{"compound": "WC-type MoN", "space_group": "P-6m2", "method": "PBEsol", "lowest optical phonon at the zone centre (negative if imaginary) [cm⁻¹]": 510.0}
{"compound": "YAl3Ga2N6", "space_group": "P3m1", "method": "MACE-MPA-0 (machine-learned potential)", "lowest optical phonon at the zone centre (negative if imaginary) [cm⁻¹]": 75.37}
{"compound": "InSbSTe2", "system": "sheet", "method": "LDA", "lowest optical phonon at the zone centre (negative if imaginary) [cm⁻¹]": 13.84}
{"compound": "N5Nb2Ta2Zr", "space_group": "I4/mmm", "method": "PET-OMAD-S (machine-learned potential)", "lowest optical phonon at the zone centre (negative if imaginary) [cm⁻¹]": 70.46}